Calculated properties

Zn2Ga2N2SO (Pm) by GGA-PBEsol -> mean interatomic distance between oxygen and its 4 nearest neighbouring atoms 2.088 Å, mean interatomic distance between sulfur and its 4 nearest neighbouring atoms 2.272 Å